{"formula": "HCl adsorbed on bare AlN(10-10)", "case": "coverage 1.08 per nm², reacted: split into Cl (on Al) and H (on N), 1 Cl-H bond opened", "xc": "ωB97M-V//r²SCAN+rVV10", "remark": "not checked against measurements", "adsorption energy of the reacted state relative to the gas-phase molecule (negative if exothermic) [eV]": -3.49}
{"formula": "TiN(111) with a monolayer of O occupying the next N sites and an H:O ratio of 1:3 in that layer, versus amorphous SiO₂ with 4.1 OH per nm²", "case": "initial uptake of tricarbonyl(trimethylenemethane)ruthenium after the inhibitor butylphosphonic acid (100 Pa; a full layer wherever it stays), precursor at 10 Pa", "xc": "transition-state theory on optB88-vdW//r²SCAN+rVV10 (no better than guessing on published processes)", "remark": "r2SCAN+rVV10 missed its lab check on sticking probabilities; first steps on ideal surfaces, not a film's selectivity; one patch of a glass that a learned potential made; the limits are for a further step that takes 1 s or no time; the reference surface relaxed to a lower form; the slab has a lower form; this approach missed its lab check on selectivity; uptake on SiO2 may be too high; uptake on oxidised TiN is rough", "lower limit of log10 of the uptake rate on oxidized TiN over that on SiO₂ at 350 °C": 1.3, "upper limit of the base-10 logarithm of the uptake rate on oxidised TiN relative to SiO₂ at 350 °C": 3.2}
{"formula": "baddeleyite (ZrO₂)", "case": "(Hᵢ–Hᵢ) defect complex, charge -1, spin 1/2, about C1 symmetry, nucleus: Zr with 7 O at 2.06 to 2.28 Å, 3.32 Å from the atom with the most spin", "xc": "DD-PBE0 on HSE06 geometries", "remark": "this charge is never the stable one", "spin-up minus spin-down electron count in the atom's Voronoi cell [electrons]": 0.038}
{"formula": "(0001)-oriented β-Si₃N₄ with 6.0 NH₂ and 6.0 NH surface species per nm²", "case": "band of the N-H stretch of weakly hydrogen-bonded NH bonded to two Si (one mode per cell) at the reacting site before the step N-H* + SiMe2(NMe2)2 → N-SiMe(NMe2)2* + CH4, 1.5 nm² cell", "xc": "rev-vdW-DF2", "bond length averaged over the stretching bonds [angstrom]": 1.032}
{"formula": "Ni2Si", "sg": "Pnma", "case": "(111) surface, outer planes as cut: Si/Si/Ni/Ni at depths of 0.0/0.2/0.8/0.9 Å, axes: 5.0 × 3.7 × 7.0 Å", "xc": "r²SCAN+rVV10//rev-vdW-DF2", "remark": "not checked against measurements", "E_vac − EF [eV]": 5.0, "lab value": "Ni2Si (Pnma): work function 4.94 eV"}
{"formula": "gas-phase dissociative ionization e⁻ + CoCl2(tmeda) → CoCl2⁺ + tmeda + 2 e⁻", "case": "tmeda: tetramethylethylenediamine", "xc": "PBE0-D3(BJ)//ωB97X-D3(BJ)", "remark": "not checked against measurements", "thermodynamic threshold (T = 0 K) [eV]": 12.64}
{"formula": "hydroxylated monoclinic HfO₂(1̄11) surface with terminal and bridging OH densities of 2.3 and 2.3 nm⁻², respectively", "case": "reaction O-HfCl3* + H2O → O-HfCl2(OH)* + HCl (co-reactant's ligand exchange; following O-H* + HfCl4 → O-HfCl3* + HCl; the grafted Hf is bonded to two O and one OH of the surface), 1.31 nm² cell", "xc": "RPBE//r²SCAN+rVV10", "remark": "not checked against measurements", "E_ads before reaction (negative = bound) [eV]": -0.74, "reaction energy ΔE, separated reactants → separated products [eV]": -0.15}
{"formula": "reaction CHC* → CH* + C* on Si-terminated HfSi(210) (axes b < c < a)", "xc": "rev-vdW-DF2", "remark": "not checked against measurements; the surface itself rearranges", "surface reaction energy ΔE, each adsorbate in its own cell [eV]": 0.47}